Simulation summary

Task: estimate the DFT (PBEsol) result for the band of the O-H stretch of weakly hydrogen-bonded OH bonded to Si (one mode per cell) at the reacting site before the step O-H* + SiMe3(NMe2) → O-SiMe3* + HNMe2 on hydroxylated α-quartz SiO₂(101̄0) with 7.6 vicinal Si–OH per nm² (1.3 nm² per periodic cell) (remark: not checked against measurements).
Answer: absolute IR intensity A per cell (E-field perpendicular to the surface) 6.3 km/mol